Calculated properties

1. cubic ScAuZnIn (F-43m), (110) surface plane, d_slab = 7.0 Å: r²SCAN+SOC WF 4.2 eV
2. tetragonal NbRu3Ge2 (P4/mmm), (101) surface plane, d_slab = 11.4 Å: vdW-DF-cx WF 4.6 eV
3. Zr6N5 (C2/m), (110) surface, 13.9 Å film: r²SCAN WF 3.4 eV
4. Au3Sn2Sb, (110)-oriented slab, approximately 13 Å thick, indexed in the ordered unit cell, with Ge on the outermost Sn sites: MS-B86bl WF 4.6 eV